Within DD-PBE0 on HSE06 geometries, Nb at the Hf position paired with N at the O position in monoclinic hafnium dioxide (P21/c) (S = 1/2 center of charge -1 and roughly C1 symmetry, on the O site coordinated by 4 Hf at 2.20 Å on average) is found to have a total spin population on the Hf atoms of 0.05 electrons, a total spin population on the N atoms of 0.02 electrons, a total spin population on the Nb atoms of 0.75 electrons and a total spin population on the O atoms of 0.18 electrons.

Sc at the Hf position paired with La at the Zr position in ordered Hf0.5Zr0.5O2 (Pc) (polar orthorhombic phase, alternating Hf/Zr (001) layers, charge state -1, S = 1/2, approximately C1 symmetry) was studied in DD-PBE0 on HSE06 geometries (remark: this charge is never the stable one), where its total spin population on the Hf atoms equals 0.01 electrons, its total spin population on the La atoms equals 0.03 electrons, its total spin population on the O atoms equals 0.99 electrons, its total spin population on the Sc atoms equals -0.01 electrons and its total spin population on the Zr atoms equals -0.02 electrons.